r2SCAN predicts that β-tin (uniaxial [110] strain of +3%, laterally clamped) has a DOS within ~0.2 eV of EF of 0.464 states/eV per atom, a Fermi-surface average of vF of 13.06 10⁵ m/s, an intraband plasma frequency ωp (isotropic average) of 8.887 eV, an orientation-averaged ρλ product of 8.876 10⁻¹⁶ Ω m², an energy difference ΔE with respect to the unstrained lattice of 6.399 meV atom⁻¹ and a uniaxial stress (tension positive) of 2.350 GPa.

PBEsol predicts that Hf4PtPd [P4/mmm] (+2.4% uniaxial strain along [001], other dimensions held) has a DOS within ~0.2 eV of EF of 0.577 states/eV per atom and a uniaxial stress (tension positive) of 4.082 GPa.